Computed values

Compound	Space group	System	measured	Functional	Remark	Result
cubic Nb₆SnIr	Pm3̄	-	-	PET-OMAD-S (machine-learned potential)	-	formation enthalpy -0.3 eV per atom
SrAgGa	Imm2	-	-	r²SCAN	-	λep 0.341; electron mean free path λ (300 K) 7.173 nm
CrRh2	Immm	-	-	r²SCAN	not the ground state; doubtful	density 10.98 g cm⁻³; mean nearest-neighbour distance 2.600 Å; a-axis length 2.642 Å; b 3.654 Å; c-axis lattice parameter 8.078 Å; average nearest-neighbor distance at the 12-coordinate Cr site 2.632 Å
Al3P2As	I-4m2	+1% biaxial strain in the (001) plane	-	r²SCAN	-	a-axis length 3.957 Å; c-axis lattice parameter 16.45 Å; density 2.809 g cm⁻³; mean nearest-neighbour distance 2.398 Å; smallest first-neighbour distance of aluminum 2.388 Å; first-shell Al bond distance (max.) 2.444 Å
SrCu2SiS3Se	P1	+0.8% biaxial strain in the (001) plane	-	r²SCAN	-	first-shell Se bond distance (max.) 2.368 Å; strain component in the direction normal to (001) -0.672 %
GaAl5P5As	Cm	-1% biaxial strain in the (001) plane	-	LDA	-	calculated smallest valence-to-conduction band gap at the same k-point 1.596 eV
trigonal InAuZrCl₆	P3m1	-	-	r²SCAN	-	relative permittivity εr (electronic contribution, averaged over directions) 3.606; direction-averaged n(0) 1.899
tetragonal SrNiSi	P4/nmm	+0.5% biaxial strain in the (001) plane	-	HSE06	-	average volume per atom 24 Å^3/atom
rhombohedral Cr₃MoRu₂	R3̄m	-	-	WC	-	near-Fermi-level density of states (DOS, window half-width ≈ 0.4 eV) 0.803 states/eV per atom
orthorhombic NiAgAl	Cmcm	on the lattice of NiCuAl	-	HSE06	-	calculated bandgap energy 0.0 eV
monoclinic AuGaSeS	C2	-	-	r²SCAN	-	static dielectric constant κ 9
IrO2	Pa-3	-	IrO2 (tetragonal, P42/mnm): density = 11.66 g/cm³	r²SCAN	-	density 12.64 g cm⁻³; mean nearest-neighbour distance 2.006 Å; a-axis length 4.902 Å; average nearest-neighbor distance at the 6-coordinate Ir site 2.006 Å
WSSe	P-3m1	-1.6% biaxial strain in the (0001) plane	-	r²SCAN+D3(BJ)	-	energy difference ΔE with respect to the unstrained lattice 8.869 meV atom⁻¹; average in-plane stress (tensile positive) -4.662 GPa
tetragonal MgInBr₂Cl	P4/mmm	+2% uniaxial strain along [110]	-	LAK	-	calculated bandgap energy 3.3 eV
rhombohedral GaAlAs₂	R3m	-	-	r²SCAN	-	lowest zone-centre optic mode frequency (negative when imaginary) 56.39 1/cm
Cu2CdGeTe4	I-42m	+0.8% uniaxial strain along [001]	-	HSE06	-	average volume per atom 29 Å^3/atom